First-principles data

Al₆InGeP₆As₂ [P1, #1], two solute atoms near each other by DFT (PBE) (remark: doubtful) => interaction energy of the pair (negative for attraction) -0.088 eV
ordered ZrSi₀.₅Ge₀.₅ [P2₁/m, #11], (010) slab, t_film = 7.7 Å by rev-vdW-DF2 => density of states within about 0.2 eV of the Fermi level 0.531 states/eV per atom
Pb₂CGe [R3m, #160], nitrogen replacing carbon, 25% N doping by r2SCAN meta-GGA => density of states within about 0.4 eV of the Fermi level 0.290 states/eV per atom
PdNiSi₂ [P2₁/m, #11], (110) slab, t_film = 8.6 Å by DFT (PBE) (remark: doubtful: it includes the strain energy of another functional's geometry) => surface energy 1.5 J/m2
ordered InP₀.₅Sb₀.₅ [P3m1, #156], (112̄0) slab, t_film = 4.4 Å by PW91 (remark: doubtful: it includes the strain energy of another functional's geometry) => surface energy 0.3 J/m2
Ti₂Mo₂CN [I4̄m2, #119], neutral vacant molybdenum site, 30-atom host supercell by DFT (PBEsol) => density of states within about 0.4 eV of the Fermi level 0.634 states/eV per atom
In₃Ga₃S₂Se₄ [Cm, #8], sheet, 1 monolayer by HSE06@PBE => calculated band gap 2.5 eV
ordered Sn₀.₅Ge₀.₅Se [Pmc2₁, #26], sheet, 2-layer slab by rev-vdW-DF2 (remark: doubtful) => ionization potential 4.9 eV